First-principles data

Calculations on the band of the bend of SiH bonded to Cl and two Si (the higher in wavenumber of 2 such; one mode per cell) at the reacting site before the step Cl* + H* → HCl(g) (with one atom from each of two neighbouring top atoms that aren't dimerised (SiH-Cl and GeH-H); each site atom also has an outer H) on Si(001)-(2×1):H surface (termination intact outside the sites involved) (supercell cross-section 2.4 nm²) with GGA-PBEsol (remark: not checked against measurements; rough, from few k-points) yield an infrared intensity (per cell, summed over both in-plane directions) of 2.7 km/mol. With GGA-PBEsol, we obtain for the band of the bend of OH bonded to Hf and Si (one mode per cell) at the reacting site after the step O-H* + HfBr4 → O-HfBr3* + HBr on α-cristobalite SiO2(101) with 4.9 single silanols per nm² (1.6 nm² cell) (remark: not checked against measurements; the product may have lower forms; rough, from few k-points) an infrared intensity (per cell, summed over both in-plane directions) of 130 km/mol.